[optB88-vdW//rev-vdW-DF2] adsorbed Si2Cl6 on Si-terminated Mo5Si3(110) (remark: the same calculation in rev-vdW-DF2 missed its lab check): adsorption energy (negative if bound) = -0.68 eV, formation energy (against HCl(g), SiH4(g) and H2(g)) = -5.60 eV
[r2SCAN+rVV10 in VASP] SiH(NMe2)3 adsorbed on Ru(0001), with a quarter layer of O in hcp hollows (2×2), 0.99 intact molecules per nm² (remark: not checked against measurements; at best metastable, as a reacted form is lower in r2SCAN+rVV10): adsorption energy (negative if bound) = -1.89 eV
[optB88-vdW//rev-vdW-DF2] SiI3N(C(CH3)(NCH(CH3)2))(CH(CH3)2)(ads) on Si-term. CoSi2(111) (remark: the same calculation in rev-vdW-DF2 missed its lab check; a lower, chelated state may have been missed): adsorption energy (negative if bound) = -0.62 eV, formation energy (against CH4(g), NH3(g), SiH4(g), HI(g) and H2(g)) = 3.29 eV
[vdW-DF2] SiH2 on the bare cobalt (0001) surface, 1.19 intact molecules per nm² (remark: the same calculation in r2SCAN+rVV10 missed its lab check): adsorption energy (negative if bound) = -2.69 eV
[RPA+rSE@PBEsol//r2SCAN+rVV10] HfCl4 adsorbed on α-quartz SiO2(0001) with 9.7 geminal silanols per nm², coverage 0.70 per nm², intact (remark: not checked against measurements): adsorption energy (negative if bound) = -1.22 eV
[rev-vdW-DF2] RhCp(CO)2 adsorbed on Rh(211) (remark: this method missed its lab check; a bond is so stretched that an adsorbate may be little more than its pieces): adsorption energy (negative if bound) = -4.80 eV, formation energy (against Rh(s), CH4(g), H2O(g) and H2(g)) = 5.36 eV
[HSE06-D3//r2SCAN+rVV10] HfCp2Me2 adsorbed on bare monoclinic WO3(001), 0.92 intact molecules per nm² (remark: not checked against measurements; at best metastable, as a reacted form is lower in r2SCAN+rVV10): adsorption energy (negative if bound) = -1.32 eV
[r2SCAN+rVV10] HNEtMe adsorbed on bare NiSi(010), in the setting Pnma, whose b is the shortest axis, coverage 0.89 per nm², intact (remark: not checked against measurements; the thin slab distorts; the surface is metastable, as it has a lower form): adsorption energy (negative if bound) = -1.80 eV
[RPBE//rev-vdW-DF2] SiF4 adsorbed on W(110) (remark: the same calculation in rev-vdW-DF2 missed its lab check): adsorption energy (negative if bound) = 0.12 eV, formation energy (against HF(g), SiH4(g) and H2(g)) = -4.51 eV
[vdW-DF2] atomic N adsorbed on TiN(111), with a full layer of O in the places of the next N, and H on one O in three, 1.08/nm² coverage (remark: not checked against measurements; an idealized termination; a bond of the surface opens): adsorption energy (negative if bound) = -6.15 eV, adsorption energy (against half a free N2 molecule) = -1.03 eV
[r2SCAN+rVV10] phenol adsorbed on hydroxylated α-Al2O3(0001), with 15.3 bridging OH per nm², 0.73 intact molecules per nm² (remark: not checked against measurements): adsorption energy (negative if bound) = -0.94 eV
[optB88-vdW//rev-vdW-DF2] SiFI3* on mixed Ru/Si-terminated RuSi(110) (CsCl structure) (remark: the same calculation in rev-vdW-DF2 missed its lab check; some starts fell apart, so it may be short-lived): adsorption energy (negative if bound) = -1.13 eV, formation energy (against HF(g), SiH4(g), HI(g) and H2(g)) = -4.40 eV
[r2SCAN+rVV10//rev-vdW-DF2] SiI3OCH(CH3)2 adsorbed on C49 TiSi2(021) with Si termination (a < c < b setting) (remark: the same calculation in rev-vdW-DF2 missed its lab check): adsorption energy (negative if bound) = -0.70 eV, formation energy (against CH4(g), H2O(g), SiH4(g), HI(g) and H2(g)) = -1.42 eV
[r2SCAN+rVV10 in VASP] SiH4 adsorbate on the (010) face of fluorinated β-Ga2O3, 2.9 terminal F/nm² and 8.7 bridging F/nm², 0.73 intact molecules per nm² (remark: not checked against measurements; the surface is metastable, as it has a lower form): adsorption energy (negative if bound) = -0.65 eV
[HSE06-D3//r2SCAN+rVV10] HfCp(NMe2)3 adsorbed on β-Si3N4(0001) with 6.0 F and 6.0 NH per nm², 0.67 intact molecules per nm² (remark: not checked against measurements): adsorption energy (negative if bound) = -0.76 eV
[HSE06-D3//r2SCAN+rVV10] SiMe2Cl2 adsorbed on hydroxylated monoclinic ZrO2(-111), with 4.5 bridging OH per nm², 0.75 intact molecules per nm² (remark: not checked against measurements; partly dissociated, with a bond stretched by over 18%; at best metastable, as a reacted form is lower in r2SCAN+rVV10; a bond of the surface opens): adsorption energy (negative if bound) = -1.30 eV
[r2SCAN+rVV10] Si(100)-(2×1) with one Cl on each dimer atom and adsorbed B2H6, 0.85 intact molecules per nm² (remark: not checked against measurements): adsorption energy (negative if bound) = -0.19 eV
[HSE06-D3//r2SCAN+rVV10] Ta(NtBu)(NEt2)3 adsorbed on Ge(100)-(2×1), with one Cl on each dimer atom, 0.39 intact molecules per nm² (remark: not checked against measurements; the gap nearly closes, so it's sensitive to the cell and method): adsorption energy (negative if bound) = -0.74 eV
[RPBE-D3//r2SCAN+rVV10] Ru(EtCp)2 adsorbed on amorphous Si2N2O with 1.7 NH2, 3.4 OH and 3.4 NH per nm², 0.85 intact molecules per nm² (remark: not checked against measurements; one small patch, and a learned potential made the glass; the surface is metastable, as it has a lower form): adsorption energy (negative if bound) = -0.89 eV
[HSE06-D3//r2SCAN+rVV10] 3-hexyne adsorbed on hydroxylated anatase TiO2(001), with 4.7 terminal OH per nm², 0.78 intact molecules per nm² (remark: not checked against measurements; the real surface's reconstruction is left out): adsorption energy (negative if bound) = -0.83 eV
[rev-vdW-DF2//r2SCAN+rVV10] atomic O adsorbed on bare bixbyite In2O3(111), 0.56/nm² coverage (remark: not checked against measurements; a bond of the surface opens): adsorption energy (negative if bound) = -2.46 eV, adsorption energy (against half a free O2 molecule) = 0.62 eV
[RPA+rSE@PBEsol//r2SCAN+rVV10] hydroxylated rutile SnO2(110) with 4.7 terminal OH and 4.7 bridging OH per nm², with TiCl4 adsorbed, 0.78 intact molecules per nm² (remark: not checked against measurements; depends on the slab's thickness): adsorption energy (negative if bound) = -1.14 eV
[RPBE//rev-vdW-DF2] surface-bound SiH3I on PtSi (011) in the b < a < c axis setting, Si-terminated (remark: the same calculation in rev-vdW-DF2 missed its lab check): adsorption energy (negative if bound) = 0.19 eV, formation energy (against SiH4(g), HI(g) and H2(g)) = -0.43 eV
[RPBE//rev-vdW-DF2] CH3 adsorbed on Al-terminated RuAl(100) precovered with 5.6 CH3 per nm², 1.07 nm² cell (remark: the same calculation in rev-vdW-DF2 missed its lab check on clean surfaces; the layer rearranges into a higher form than its reference, and a lower one may exist): adsorption energy (negative if bound) = -1.35 eV, change in adsorption energy from the clean surface (positive if weaker) = 0.69 eV